{"formula": "TaBiSrBaO6", "sg": "Cm, No. 8", "xc": "r²SCAN", "remark": "doubtful: the cell and its end members may not have kept one structure", "ΔE_mix vs. C2/m Ba2BiTaO6 and C2/m Sr2BiTaO6 [meV/atom]": 5.604}